First-principles data

formula & case & functional & remark & result \\
\hline
surface step CHC(O)O* + O* → CC(O)O* + OH* on the (100) face of rhodium & - & optB88-vdW//rev-vdW-DF2 & the same calculation in rev-vdW-DF2 missed its lab check & E_a relative to separately adsorbed reactants 0.87 eV \\
surface step CH3OH* + O* → CH3O* + OH* on an Mo(110) slab carrying 6.2 preadsorbed O atoms per nm² & 1.12 nm² cell & RPBE//rev-vdW-DF2 & - & E_a relative to separately adsorbed reactants 0.44 eV; activation barrier for the back reaction starting from separately adsorbed products 0.75 eV; ΔE_a,app (covered − clean), with gas-phase reference states 0.51 eV \\
surface step Ir(CH2CHCH2)3* + O* → Ir(CH2CHCH2)2(CH2CHCH)* + OH* on an Ir(111) slab carrying 5.0 preadsorbed O atoms per nm² & 1.61 nm² cell & optB88-vdW//rev-vdW-DF2 & the same calculation in rev-vdW-DF2 missed its lab check on clean surfaces' barriers; the barrier may be too high, as the path starts above the reactants' lowest state & E_a relative to separately adsorbed reactants 1.20 eV \\